{"formula": "cubic InP(110) on monoclinic ScTaO4(110)", "xc": "r²SCAN+rVV10 with HSE06 band edges", "valence band offset E_v(InP) − E_v(ScTaO4) [eV]": 2.91, "conduction band offset E_c(InP) − E_c(ScTaO4) [eV]": -1.50}
{"formula": "trigonal AgScSe2(0001) on rhombohedral RbTbS2(0001)", "xc": "r²SCAN+rVV10 with HSE06 band edges", "remark": "4f levels left out", "valence band offset E_v(AgScSe2) − E_v(RbTbS2) [eV]": 1.36, "conduction band offset E_c(AgScSe2) − E_c(RbTbS2) [eV]": -0.416}
{"formula": "trigonal ZrS2(0001) on quartz-type AlAsO4(0001)", "xc": "r²SCAN+rVV10 with HSE06 band edges", "valence band offset E_v(ZrS2) − E_v(AlAsO4) [eV]": 1.84, "conduction band offset E_c(ZrS2) − E_c(AlAsO4) [eV]": -2.72}
{"formula": "P63/mmc MoS2(0001) on R-3c AlF3(0001)", "xc": "r²SCAN+rVV10 with HSE06 band edges", "valence band offset E_v(MoS2) − E_v(AlF3) [eV]": 8.73, "conduction band offset E_c(MoS2) − E_c(AlF3) [eV]": -0.566}
{"formula": "triclinic Ca2V2O7(101) on tetragonal CaMoO4(112)", "xc": "r²SCAN+rVV10 with HSE06 band edges", "valence band offset E_v(Ca2V2O7) − E_v(CaMoO4) [eV]": 0.000866, "conduction band offset E_c(Ca2V2O7) − E_c(CaMoO4) [eV]": -0.309}
{"formula": "R-3m KHoS2(0001) on I-42d AgAlSe2(110), fit 2", "xc": "r²SCAN+rVV10 with HSE06 band edges", "remark": "4f levels left out", "valence band offset E_v(KHoS2) − E_v(AgAlSe2) [eV]": 2.09, "conduction band offset E_c(KHoS2) − E_c(AgAlSe2) [eV]": 2.96}
{"formula": "cubic RbH(100) on TiO2(100) [P4_2/mnm]", "xc": "r²SCAN+rVV10 with HSE06 band edges", "valence band offset E_v(RbH) − E_v(TiO2) [eV]": 2.56, "conduction band offset E_c(RbH) − E_c(TiO2) [eV]": 3.08}
{"formula": "cubic In2O3(110) on trigonal SrMg2As2(10-11)", "xc": "r²SCAN+rVV10 with HSE06 band edges", "valence band offset E_v(In2O3) − E_v(SrMg2As2) [eV]": -2.59, "conduction band offset E_c(In2O3) − E_c(SrMg2As2) [eV]": -1.85}
{"formula": "monoclinic ZrS3(001) on rhombohedral Al2O3(01-12)", "xc": "r²SCAN+rVV10 with HSE06 band edges", "valence band offset E_v(ZrS3) − E_v(Al2O3) [eV]": 1.24, "conduction band offset E_c(ZrS3) − E_c(Al2O3) [eV]": -4.99}
{"formula": "spinel ZnRh2O4(100) on tetragonal SrHBr(001)", "xc": "r²SCAN+rVV10 with HSE06 band edges", "valence band offset E_v(ZnRh2O4) − E_v(SrHBr) [eV]": 0.506, "conduction band offset E_c(ZnRh2O4) − E_c(SrHBr) [eV]": -1.34}
{"formula": "P4/nmm CaHCl(001) on F-43m GaAs(110)", "xc": "r²SCAN+rVV10 with HSE06 band edges", "valence band offset E_v(CaHCl) − E_v(GaAs) [eV]": -2.19, "conduction band offset E_c(CaHCl) − E_c(GaAs) [eV]": 1.42}
{"formula": "R-3m KLaTe2(10-11) on Fd-3m Si(100), fit 2", "xc": "r²SCAN+rVV10 with HSE06 band edges", "valence band offset E_v(KLaTe2) − E_v(Si) [eV]": -0.599, "conduction band offset E_c(KLaTe2) − E_c(Si) [eV]": 0.244}
{"formula": "cubic CdTe(111)B on rhombohedral MoS2(0001)", "xc": "r²SCAN+rVV10 with HSE06 band edges", "valence band offset E_v(CdTe) − E_v(MoS2) [eV]": 0.615, "conduction band offset E_c(CdTe) − E_c(MoS2) [eV]": 0.496}
{"formula": "tetragonal BaO2(110) on wurtz-stannite AgCd2GaS4(110)", "xc": "r²SCAN+rVV10 with HSE06 band edges", "valence band offset E_v(BaO2) − E_v(AgCd2GaS4) [eV]": 0.00469, "conduction band offset E_c(BaO2) − E_c(AgCd2GaS4) [eV]": 1.64}
{"formula": "tetragonal GeO2(100) on cubic Mg3P2(110)", "xc": "r²SCAN+rVV10 with HSE06 band edges", "valence band offset E_v(GeO2) − E_v(Mg3P2) [eV]": -2.76, "conduction band offset E_c(GeO2) − E_c(Mg3P2) [eV]": -1.25}
{"formula": "B1 KF(100) on tetragonal CuInS2(110)", "xc": "r²SCAN+rVV10 with HSE06 band edges", "valence band offset E_v(KF) − E_v(CuInS2) [eV]": -4.92, "conduction band offset E_c(KF) − E_c(CuInS2) [eV]": 2.29}